Calculated properties

Compound; Space group; Theory; Remark; Formation energy [eV/atom]
Pu2Pt2In; P4/mbm; LDA; not the ground state; -0.75
CsF₁₀P₂Rb₃; Pmm2, no. 25; HSE06; -; -2.58
BaGa₂PbZn; Imm2, no. 44; PBEsol; -; -0.36
Pt2VNiGe2; P-4m2; MACE-MPA-0 (machine-learned potential); -; -0.32
C20H18N4; P-1; BEEF-vdW; -; -0.03
Co₂CuSc₄; R-3m, no. 166; PBEsol; -; -0.24
Hg2Ge2PAs3; P1; SevenNet-l3i5 (machine-learned potential); -; 0.04
CoNiPd₂; P-6m2, no. 187; PBEsol; -; 0.10
KO₄Se; P-1, no. 2; MACE-MPA-0+D3(BJ) (machine-learned potential); -; -1.18
Mg₃Ru₂Ti₃; P-62m, no. 189; MACE-MPA-0 (machine-learned potential); -; -0.21
Al₅AsGaP₅; P3m1, no. 156; MS1; -; -0.69
CuTiZn; P6/mmm, no. 191; PBEsol; -; -0.18